| compound | space group | system | functional | remark | result |
|---|---|---|---|---|---|
| wurtzite GaN | P63mc | In on Ga's site next to Zn on Ga's site, charge 0, spin 1/2, about Cs symmetry, nucleus: Zn with 4 N at 1.98 to 2.13 Å, part of the defect, 2.13 Å from the atom with the most spin | HSE06 | the isotropic part lacks core polarization | isotropic ⁶⁷Zn hyperfine coupling a -54.6 MHz; axial ⁶⁷Zn hyperfine coupling b (A∥ = a + 2b) 7.73 MHz |
| the reaction CHCHCHCHCCH* → CHCHCH* + CHCCH* on Hf/N-terminated HfN(100) | - | - | harmonic transition-state theory on optB88-vdW//rev-vdW-DF2 | the same calculation in rev-vdW-DF2 missed its lab check on barriers | log10 of the forward rate constant in s⁻¹ (200 °C) 0.8; log10 of the forward rate constant in s⁻¹ (300 °C) 3.1; log10 of the forward rate constant in s⁻¹ (400 °C) 4.7; log10 of the backward rate constant in s⁻¹ (300 °C, per site at unit coverages) 5.3 |
| ZnTe (F-43m) with Ga on 1.56% of the Zn sites (2.8×10²⁰ cm⁻³) | - | periodic array of neutral dopants, at the undoped r2SCAN+rVV10 lattice, no spin-orbit coupling | r2SCAN | not checked against measurements; its carriers are neither clearly free nor bound | computed gap between the doped cell's filled and empty bands (at the sampled k-points) 0.010 eV |
| zinc-blende InP | F-43m | vacancy of P next to interstitial H, charge +1, spin 1/2, about Cs symmetry, nucleus: P with 4 In at 2.55 to 2.56 Å, 6.46 Å from the atom with the most spin, mean of 2 alike | r2SCAN on HSE06 geometries | this charge is never the stable one | net spin on the atom (in its Voronoi cell) 0.017 electrons |
| hydroxylated (101) face of α-cristobalite SiO₂ with 4.9 OH nm⁻² present as single silanols | - | band of the O-H stretch of weakly hydrogen-bonded OH bonded to Si (the lower in wavenumber of 2 such; one mode per cell) at the reacting site before the step Hf-O-H* + AlMe3 → Hf-O-AlMe2* + CH4 (earlier: HfCl4 binds at O-H and loses Cl as HCl, then H2O replaces the grafted group's Cl with OH, releasing HCl (three times)), cell covering 1.6 square nanometres | rev-vdW-DF2 | not checked against measurements | infrared intensity (per cell, field normal to the surface) 15 km/mol |
| hydroxylated (0001) surface of α-Al₂O₃ with OH coverages of 5.1 nm⁻² (terminal) and 5.1 nm⁻² (bridging) | - | reacted SiH2Cl2 (split into ClH3OSi (with OH from the slab, with no bond to the surface) and Cl (on Al)), adsorption density 0.73 nm⁻² | r2SCAN on r2SCAN+rVV10 geometries | other products may be lower | shift of the vacuum level by the adsorbate (relative to the adsorbate-free surface) 0.18 eV |
| ZrO₂ (zirconium dioxide) | Pca2₁, orthorhombic | polar orthorhombic, shortest axis b and longest a, shear system (001)[100], other five stress components relaxed | r2SCAN | - | true shear stress (at 1.4% shear strain) 1.18 GPa; true shear stress (at 3.5% shear strain) 2.84 GPa; true shear stress (at 5.2% shear strain) 4.00 GPa; true shear stress (at 6.1% shear strain) 4.41 GPa; true shear stress (at 6.5% shear strain) 4.50 GPa; true shear stress (at 7% shear strain) 4.39 GPa |
| orthorhombic (Pca2_1) ZrO₂(001) ferroelectric capacitor with W(110) electrodes at zero bias | - | 8 cation planes thick, bcc W strained to fit the film, abrupt single-domain model, polarization counted from cubic fluorite, with 1 O added for each outermost cation at its top interface, polarized toward the top interface, planes counted from the interface that the polarization points away from | r2SCAN+rVV10 | not checked against measurements | density of states at the Fermi level in cation plane 1 0.088 per eV per cation; density of states at the Fermi level in cation plane 2 0.0059 per eV per cation; density of states at the Fermi level in cation plane 3 0.00031 per eV per cation; density of states at the Fermi level in cation plane 4 2.4e-05 per eV per cation; density of states at the Fermi level in cation plane 5 2e-05 per eV per cation; density of states at the Fermi level in cation plane 6 0.00020 per eV per cation |
| F-43m SiGe containing 3.7×10²⁰ cm⁻³ of Be_Si defects (1.56% of Si sites) | - | non-SOC calculation, ordered alloy host at its undoped r2SCAN lattice constants, periodic neutral impurity array | TASK on r2SCAN geometries | not checked against measurements | Fermi level below the valence band edge 0.298 eV; Fermi level below the conduction band edge 1.327 eV |
| reaction TiCpCl3(g) + 7/2 SiH2I2(g) → TiSi2(s) + 3/2 SiCl2(g) + 5/2 C2H2(g) + 7/2 H2(g) + 7 I(g) | - | - | optB88-vdW//rev-vdW-DF2 | this method missed its lab check, putting depositions too far uphill | electronic reaction energy 20.43 eV; reaction free energy with each gas at 1 bar (200 °C) 14.40 eV; reaction free energy with each gas at 1 bar (300 °C) 13.22 eV; reaction free energy with each gas at 1 bar (400 °C) 12.04 eV |
| H:Si₀.₅Ge₀.₅(100)-(2×1) with both atoms of every dimer singly H-terminated | - | Zr atom (in Cl3Zr; bonded to 3 Cl, and to Si of the surface) of the adsorbed product of the step Si-H* + ZrCl4 → Si-ZrCl3* + HCl, adsorption density 0.82 nm⁻² | PBEsol ΔSCF on r2SCAN+rVV10 geometries | not checked against measurements; one random arrangement of the alloy; the product may have lower forms; less sure, as electrons probably drifted into a level that the hole pulls down; less sure for a transition metal in a compound | core-level Zr 3d5/2 binding-energy shift (relative to Zr bonded to 4 Cl in gaseous ZrCl4) -3.10 eV |
| originally bare rutile-type GeO₂(110) slab with 2.8 O nm⁻² removed and 2 F added in place of each | - | simulation cell with a 1.07 nm² cross-section parallel to the surface | r2SCAN+rVV10 | sensitive to the slab's thickness | shift of the vacuum level from the unmodified surface (against the potential deep in the slab) 0.71 eV |
| Al (aluminum) | Fm3̄m, cubic | randomly placed F atoms on Al sites, 2.9 defects per 100 lattice sites | r2SCAN on PBEsol geometries | many defects may have changed form on relaxing | density of states at the Fermi level 0.36 states/(eV atom) |
| an O vacancy near the interface of amorphous La2O3 on amorphous HfO2 | - | 3.2 Å into the amorphous HfO2 from interface 2, at a site bonded to 3 Hf | HSE06 | one site in one model; this method missed its lab check | isotropic Hf-177 hyperfine coupling of the atom with the most spin (charge state +1) 154.0 MHz |
| O interstitial in amorphous In-Ga-Zn-O (In:Ga:Zn = 2:3:1) | - | site hosting a peroxo group at defect charge 0, one O neighboring Ga at 1.97 Å and In at 2.33 and 2.57 Å, its partner In at 2.28 and 2.43 Å, Fermi level at the bottom of the conduction band, with respect to 1/2 O₂ | r2SCAN | a learned potential made the glass; not checked against measurements, and a related check on crystals missed; one site in one model | formation energy (charge 0) 0.57 eV; formation energy (charge -2) -1.45 eV |
| aqueous [TaO(C₅H₇O₂)₂(OH)] complex | - | distorted octahedral, singlet, ligand bound by 4 carbonyl O; ligand, in any protonation state: acetylacetonate | B3LYP-D4/C-PCM with no outer waters | - | highest harmonic wavenumber 3798 cm-1 |